Calculated properties

* amorphous indium magnesium oxide (In:Mg = 5:1 in atomic ratio) with interstitial hydrogen, 145-atom supercell, sample 6: r2SCAN (remark: a learned potential made the glass; the activation energy is too high, to judge by measurements on In-Ga-Zn oxides) long-range diffusion barrier relative to the most stable site, q = +1 1.58 eV
* oxygen vacancy in amorphous In–Ga–Zn–O (In:Ga:Zn = 10:1:1), 177-atom supercell, sample 1: DD-PBE0 (remark: a learned potential made the glass; not checked against measurements; a lower path may be missing) long-range diffusion barrier relative to the most stable site, q = +2 1.77 eV
* interstitial H in amorphous In-Si oxide (In:Si = 5:1), mean over samples: DD-PBE0 (remark: a learned potential made the glass; the activation energy is too high, to judge by measurements on In-Ga-Zn oxides) long-range diffusion barrier relative to the most stable site, q = +1 1.40 eV
* amorphous indium silicon zinc oxide (In:Si:Zn = 3:1:2 in atomic ratio) with interstitial hydrogen, 145-atom supercell, sample 1: HSE06 (remark: a learned potential made the glass; the activation energy is too high, to judge by measurements on In-Ga-Zn oxides) long-range diffusion barrier relative to the most stable site, q = +1 1.28 eV
* interstitial H in amorphous Sn-Zn oxide (Sn:Zn = 1:1), mean over samples: HSE06 (remark: a learned potential made the glass; the activation energy is too high, to judge by measurements on In-Ga-Zn oxides) long-range diffusion barrier relative to the most stable site, q = +1 1.27 eV
* oxygen vacancy in amorphous In–Ga–Zn–O (In:Ga:Zn = 2:1:1), 171-atom supercell, sample 2: r2SCAN (remark: a learned potential made the glass; not checked against measurements; corrected for the glass's own relaxation) long-range diffusion barrier relative to the most stable site, q = +2 1.25 eV
* amorphous indium tungsten zinc oxide (In:W:Zn = 3:1:2 in atomic ratio) with interstitial hydrogen, 155-atom supercell, sample 5: r2SCAN (remark: a learned potential made the glass; the activation energy is too high, to judge by measurements on In-Ga-Zn oxides) long-range diffusion barrier relative to the most stable site, q = +1 1.24 eV
* amorphous indium gallium magnesium oxide (In:Ga:Mg = 1:1:1 in atomic ratio) with interstitial hydrogen, 154-atom supercell, sample 6: HSE06 (relaxed in HSE06) (remark: a learned potential made the glass; the activation energy is too high, to judge by measurements on In-Ga-Zn oxides) long-range diffusion barrier relative to the most stable site, q = +1 1.31 eV
* interstitial H in amorphous Ga-Zn oxide (Ga:Zn = 2:1), 168-atom sample no. 7: HSE06 (relaxed in HSE06) (remark: a learned potential made the glass; the activation energy is too high, to judge by measurements) long-range diffusion barrier relative to the most stable site, q = +1 1.05 eV
* amorphous indium gallium zinc oxide (In:Ga:Zn = 4:1:1 in atomic ratio) with interstitial hydrogen, 174-atom supercell, sample 7: DD-PBE0 (remark: a learned potential made the glass; the activation energy is too high, to judge by measurements; corrected for the glass's own relaxation) long-range diffusion barrier relative to the most stable site, q = +1 0.93 eV
* amorphous indium silicon oxide (In:Si = 14:1 in atomic ratio) with interstitial hydrogen, 152-atom supercell, sample 4: HSE06 (remark: a learned potential made the glass; the activation energy is too high, to judge by measurements on In-Ga-Zn oxides) long-range diffusion barrier relative to the most stable site, q = +1 1.09 eV
* interstitial H in amorphous In2O3 (in cells of 150 atoms), 150-atom supercell, sample 1: r2SCAN (remark: a learned potential made the glass; the activation energy is too high, to judge by measurements on In-Ga-Zn oxides) long-range diffusion barrier relative to the most stable site, q = +1 1.28 eV
* interstitial H in amorphous In-Zn oxide (In:Zn = 2:1), 168-atom sample no. 4: HSE06 (remark: a learned potential made the glass; the activation energy is too high, to judge by measurements) long-range diffusion barrier relative to the most stable site, q = +1 1.21 eV